Computed values

Q: What does DFT (r2SCAN) give for the point defect Cd_Y in cubic Y2O3 (on the 8a site with 6 O neighbours at a mean 2.28 Å) (remark: this charge state isn't settled)?
A: The Cd–O nearest-neighbour bond length for charge +1 is 2.27 Å, the Δr(Cd) from the lattice site, q = +1 is 0.00 Å, the Cd–O nearest-neighbour bond length for charge -3 is 2.65 Å and the Δr(Cd) from the lattice site, q = -3 is 0.80 Å.

Task: estimate the rev-vdW-DF2 result for an atomic hydrogen adsorbate layer on the Sc/Si-terminated ScSi(010) slab (bulk cell with c < a < b) (1.16 nm² cell) (remark: not checked against measurements).
Answer: E_f per adsorbate at 0.9 nm⁻² (average, referenced to H2(g)) -0.38 eV, E_f per adsorbate at 2.6 nm⁻² (average, referenced to H2(g)) -0.38 eV, E_f per adsorbate at 5.2 nm⁻² (average, referenced to H2(g)) -0.25 eV, E_f per adsorbate at 6.9 nm⁻² (average, referenced to H2(g)) -0.19 eV, E_f per adsorbate at 9.5 nm⁻² (average, referenced to H2(g)) -0.15 eV and E_f per adsorbate at 12.0 nm⁻² (average, referenced to H2(g)) -0.13 eV

Task: estimate the DFT (r2SCAN) result for an O atom (bonded to 2 Ga and 1 Zn; to 1 In, 2 Ga and 1 Zn without the defect; 2.76 Å from the defect) at interstitial H (charge -1; as a hydroxyl; nearest metals Ga at 2.4 Å, In at 2.6 Å, Zn at 2.9 Å, Ga at 3.1 Å and Ga at 3.3 Å) in amorphous In-Ga-Zn-O (In:Ga:Zn = 1:1:2) (remark: such values missed their lab check; a learned potential made the glass; metals trap two of the electrons, and in HSE06 such forms are almost never as stable as charge +1; includes a lasting rearrangement of the glass).
Answer: ¹⁷O C_Q 4.41 MHz and quadrupolar asymmetry 0.40

Q: What does HSE06 + Boltzmann transport with a constant mean free path give for B2 SrCd (r2SCAN structure) (remark: the same calculation in r2SCAN missed its lab check)?
A: The ordinary RH (295 K, B → 0) is 0.784 ×10⁻¹⁰ m³/C.

Q: What does LAK on r²SCAN geometries give for an In atom (bonded to 6 O; 3.03 Å from the defect) at interstitial H (charge -1; as H on metal; nearest metals Zn at 1.6 Å, Ga at 1.8 Å, In at 3.0 Å, Zn at 3.5 Å and In at 3.5 Å) in amorphous In-Ga-Zn-O (In:Ga:Zn = 2:1:2) (remark: such values missed their lab check, which had only other elements; a learned potential made the glass; usually not the lowest form at this charge; includes a lasting rearrangement of the glass)?
A: The QCC C_Q for In-115 is -163 MHz.

Q: What does r²SCAN+rVV10 give for a free-standing (100) film of 2 cation layers cut from body-centred tetragonal (P42/mnm) GaN (indexed on a 5.5 × 5.5 × 3.2 Å cell, bare) (remark: not checked against measurements)?
A: The mean cation–anion bond length in cation layer 1 (numbered from the surface, average of the two faces) is 1.868 Å.

Task: estimate the ωB97M-V/SMD//B3LYP-D4 result for the reaction of OH⁻ with Ge(GeH3)2F-H (a germanium cluster model) in water that breaks the Ge–H bond (3 further explicit waters, etchant at 1 mol/L, associative path) (remark: this method missed its lab check; the change with temperature is unreliable; rough, as its top isn't a saddle; ωB97M-V's barriers for Ge and SiGe are far above those from measured etch rates).
Answer: Δ‡G at 80 °C (greatest increase from the reactants or any preceding local minimum) 104.2 kJ mol⁻¹ and base-10 logarithm of the per-bond Eyring rate in s⁻¹ at 80 °C and an etchant concentration of 1 mol L⁻¹ -2.6

Q: What does RPBE//rev-vdW-DF2 give for the reaction Ta(C2H5)Br4* + H* → TaBr4* + C2H6* on Al-terminated Al3Ta(110) (remark: a lower minimum lies just before the saddle)?
A: The reaction barrier referenced to the separately adsorbed reactants is 0.38 eV.

Task: estimate the DFT (r2SCAN) result for the Σ17 (530)[001] symmetric tilt grain boundary in CsCl-type IrAl (remark: not checked against measurements).
Answer: grain boundary energy 1.499 J/m² and excess volume per unit interface area 0.42 Å

Task: estimate the DFT (r2SCAN) result for a free-standing [111] nanowire (d = 0.96 nm) of RhAl (Pm-3m) (28 atoms per repeat, as Al14Rh14).
Answer: fraction of bulk bonds broken in the ideal cut (bond cutoff 3.09 Å) 27 % and undercoordinated atom fraction (as cut, before relaxation) 71 %

Q: What does ωB97X-D3(BJ) give for the gas-phase silylation ZrF4 + SiH4 → Zr(SiH3)F3 + HF?
A: The singlet TS entropy relative to isolated reactants (T = 298 K, p = 1 bar) is -118.4 J/(mol K) and the zero-point energy correction to the activation enthalpy from separated reactants (singlet pathway) is -0.1 kJ mol⁻¹.

Q: What does CCSD(T)//ωB97X-D3(BJ) give for gaseous PtMe3 (name: trimethylplatinum) (remark: not checked against measurements; an electronic state is unsure)?
A: The negative-ion vertical detachment energy is 2.82 eV.

Task: estimate the optB86b-vdW result for a 5-layer stack of BN in Ab Ba Ac Ba Ab stacking (sites lettered from the bottom, anions in capitals) (remark: not checked against measurements).
Answer: fixed lattice constant (a = a_monolayer) 2.510 Å, binding energy per interface between layers 25.47 meV Å⁻², electrostatic potential jump from the vacuum below to the vacuum above 0.0 mV and out-of-plane dipole moment per unit area P_2D (positive upward) 0.000 pC/m

Q: What does r²SCAN+rVV10 give for the reaction N-H* + HfCl4 → N-HfCl3* + HCl on a-Si2N2O (NH2: 1.7 nm⁻², OH: 3.4 nm⁻², NH: 3.4 nm⁻²) (1.18 nm² cell) (remark: not checked against measurements; its edge-sharing tetrahedra may be unusually reactive; one patch of a glass that a learned potential made; the slab has a lower form)?
A: The ΔE, separated reactants → adsorbed products is -0.56 eV, the E(separated products) − E(separated reactants) is -0.15 eV and the byproduct desorption energy, E_des is 0.42 eV.

Task: estimate the ωB97M-V/SMD//B3LYP-D4 result for aqueous Si-N bond rupture in the Si(OSiH3)2(NH2)-NHSiH3 cluster model of Si oxynitride with OH⁻ as the etching species (3 further explicit waters, etchant at 1 mol/L, associative path) (remark: this method missed its lab check).
Answer: electronic energy ΔE of the prereaction complex referenced to the free reactants -36.1 kJ mol⁻¹, Eel(TS1, Si-O formation) − Eel(separated reactants) -26.4 kJ mol⁻¹, relative electronic energy of the first intermediate (adduct, separated reactants = 0) -84.1 kJ mol⁻¹, TS2 electronic energy (H transfer, vs. free reactants) -35.1 kJ mol⁻¹, ΔE_elec of INT2 (adduct) vs. separated reactants -48.9 kJ mol⁻¹ and ΔE(TS3, Si–N cleavage) relative to isolated reactants -43.6 kJ mol⁻¹

Q: What does DFT (PBEsol) give for rock salt ZrAs (r2SCAN structure) (remark: the lattice has imaginary phonons at 295 K in one or more functionals)?
A: The vF (Fermi-surface average) is 7.45 ×10⁵ m/s.

Q: What does HSE06 (relaxed in HSE06) give for N_O in amorphous In-Ga oxide (In:Ga = 3:1) (mean over sites) (remark: a learned potential made the glass; not checked against measurements, and a related check on crystals missed)?
A: The (+/0) donor level below the conduction band is 0.30 eV, the (0/−) acceptor level below the conduction band is 0.68 eV, the (+/−) transition level above the valence band is 1.82 eV, the (+/0) donor level above the valence band is 2.03 eV and the (0/−) acceptor level above the valence band is 1.65 eV.

Q: What does DFT (r2SCAN) give for an O atom (bonded to 1 In and 2 Ga; 3.54 Å from the defect) at interstitial H (charge -1; as a hydroxyl; nearest metals Ga at 2.4 Å, Zn at 2.8 Å, In at 2.9 Å, Ga at 3.0 Å and Ga at 3.2 Å) in low-density non-crystalline InGaZnO4 (mass density 5.24 g/cm³) (remark: such values missed their lab check; a learned potential made the glass; it may ionize in a larger cell; metals trap two of the electrons, and in HSE06 such forms are almost never as stable as charge +1; includes a lasting rearrangement of the glass)?
A: The ¹⁷O C_Q is 5.40 MHz and the quadrupolar asymmetry is 0.30.

Q: What does r²SCAN-D4//ωB97X-D3(BJ) give for the electron-induced loss of a singly charged hydrogen cation from gas-phase SbH2(SH) leaving neutral SbH(SH) and 2 free electrons (remark: not checked against measurements)?
A: The 0 K thermochemical limit for the reaction is 16.17 eV.

Task: estimate the RPBE//rev-vdW-DF2 result for CH2C(C)OH on the (111) surface of copper (remark: the same calculation in rev-vdW-DF2 missed its lab check).
Answer: formation energy (gas-phase references: CH4, H2O, H2) 6.13 eV

Q: What does LAK + Boltzmann transport with a constant mean free path give for SrAu3Ge (P4/nmm) (r2SCAN structure) (remark: the same calculation in r2SCAN missed its lab check)?
A: The normal Hall coefficient at 295 K (low field along a, negative for n-type conduction) is -3.97 ×10⁻¹⁰ m³/C, the 295 K low-field ordinary Hall coefficient (B along c, electrons negative, holes positive) is -1.29 ×10⁻¹⁰ m³/C and the direction-averaged ordinary low-field Hall coefficient RH at 295 K (negative for electrons) is -3.08 ×10⁻¹⁰ m³/C.

Task: estimate the optB88-vdW//rev-vdW-DF2 result for the bond scission of adsorbed AlBr3 that gives AlBr2* and Br* on molybdenum (110) (remark: the same calculation in rev-vdW-DF2 missed its lab check; the barrier may be too low, as DFT didn't follow the whole path; no saddle, as the path falls straight to the products; a reactant or product has no intact minimum).
Answer: maximum energy along the proposed reaction path, relative to the gas-phase reactant -2.81 eV

Task: estimate the DFT (r2SCAN) result for platinum diffusion by exchange with a vacancy in RuAl (Pm-3m) (on Al's site, paired with a vacancy of Al) (remark: this method missed its lab check; a lower, disordered structure isn't counted; a structure wasn't relaxed in its final electronic state; an upper bound; the vacancy wasn't relaxed in its final electronic state).
Answer: activation energy for diffusion with a frozen-in vacancy concentration 2.91 eV

Task: estimate the r²SCAN-D4/SMD//B3LYP-D4 result for Ge–O bond breaking by HF(aq) in the oxide of SiGe modeled as a GeF3-OSiH3 cluster (3 further explicit waters, etchant at 1 mol/L, associative path) (remark: this method missed its lab check).
Answer: Gibbs free energy of the fifth transition state (Ge–O bond cleavage) relative to the separated reactants at 25 °C -17.0 kJ mol⁻¹ and product-complex free energy at 25 °C, referenced to the free reactants -57.1 kJ mol⁻¹